Computed values

Formula  Space group  Case  Functional  Remark  Surface energy γ [J/m^2]
(10$\bar{1}$0) Ga$_{2}$InNi$_{2}$ surface  P$\bar{3}$m1, #164  11.0 Å film  mBEEF  doubtful: it includes the strain energy of another functional's geometry  1.51
(110) Heusler GaNi$_{2}$Nb surface  Fm$\bar{3}$m, #225  6.3 Å film  DFT (PBEsol)  -  2.11
BiCoO3  Pnma  (100) surface, 10.9 Å film  hybrid DFT (HSE06)  -  0.97
(100) MnSc$_{2}$Ge$_{2}$ surface  P4/mbm, #127  9.8 Å film  PET-OMat-S (machine-learned potential)  not the ground state  1.59
TaIrSi  Pnma  (110) surface, 9.7 Å film  hybrid DFT (HSE06)  doubtful: it includes the strain energy of another functional's geometry  3.10
(110) In$_{3}$Se$_{4}$ surface  C2/m, #12  11.4 Å film  HSE03  doubtful: it includes the strain energy of another functional's geometry  0.16
(100) Sr$_{3}$SiO surface  Pnma, #62  10.6 Å film  r2SCAN+rVV10  -  0.76
(11$\bar{2}$0) AuMn$_{2}$C surface  R$\bar{3}$m, #166  7.2 Å film  hybrid DFT (HSE06)  doubtful: it includes the strain energy of another functional's geometry  1.59
(010) FeY$_{2}$C$_{2}$ surface  C2/m, #12  10.0 Å film  hybrid DFT (HSE06)  doubtful: it includes the strain energy of another functional's geometry  1.15
(100) InZr$_{5}$ surface  Cmmm, #65  4.4 Å film  MACE-MPA-0 (machine-learned potential)  -  1.37
(110) In$_{3}$Pt$_{2}$Sr surface  Cmcm, #63  6.7 Å film  DFT (r2SCAN)  -  0.71
Ba2HgO2Br2  C2/m  (010) surface, 8.5 Å film  hybrid DFT (HSE06)  -  0.40